Relaxed structures from a DFT study of the gas-phase protolysis MoF5 + HN(CH3)2 → Mo(N(CH3)2)F4 + HF

They can include metastable forms and fragments. Learned potentials proposed many of the starting structures.

The reactants' complex (2 C, 5 F, 7 H, 1 Mo and 1 N atoms, doublet), relaxed in ωB97X-D3(BJ):
16
pbc="F F F"
Mo 1.525 0.504 0.604
F 1.688 -1.099 -0.258
F 3.287 0.751 1.1
F 1.159 -0.369 2.232
F 1.829 1.415 -1.014
F 0.738 2.018 1.271
C -0.827 0.267 -1.455
H -0.496 1.256 -1.794
H -0.221 -0.497 -1.96
H -1.889 0.116 -1.707
N -0.618 0.15 0.005
H -1.113 0.917 0.456
C -1.169 -1.118 0.533
H -1.045 -1.145 1.622
H -2.235 -1.213 0.271
H -0.612 -1.955 0.094
